First-principles data

KLi₂LuSb₂ (space group C2/m, No. 12) by DFT-PBEsol => Debye temperature (elastic) 228.5 K
MgCd3S2Se2 (space group Cm) by PET-MAD-S 1.6 (machine-learned potential) => cell volume per atom 26.4 A^3/atom